Calculated properties

When Al on Y's site next to Hf on Y's site in cubic Y2O3 (Ia-3) (charge -1, on the Y site with 6 O at 2.25 to 2.33 Å and the Y site with 6 O at 2.28 Å, atom: Al with 2 O at 1.77 to 1.79 Å, part of the defect) is calculated with PBEsol ΔSCF on r²SCAN geometries (remark: such values missed their lab check, which had only other elements), the Al 2p core-level shift with respect to Al_Y in the 0 charge state is -1.14 eV.

When an Al atom (bonded to 6 O at 1.91 to 2.14 Å; 3.5 Å from the defect's centre; 4.6 Å into the amorphous Al2O3 from the other interface) at interstitial H (charge +1; 4.5 Å into the amorphous Al2O3 from the interface) in a stack of amorphous Al2O3 film on a β-Ga2O3(-201) substrate is calculated with PBEsol ΔSCF on HSE06 geometries (remark: atoms' shifts narrowly missed their lab check; one small model of the interface; the glass has partly ordered; includes a wider rearrangement of the stack; the frozen core made Al's shifts 12% off in test molecules), the Al 2p binding energy shift with respect to the same atom without the defect is 0.60 eV, the Al 2p binding-energy shift excluding final-state screening, vs. the same atom with no defect is 0.65 eV and the contribution of final-state screening to the aluminum 2p XPS shift compared with the same atom without the defect is -0.05 eV.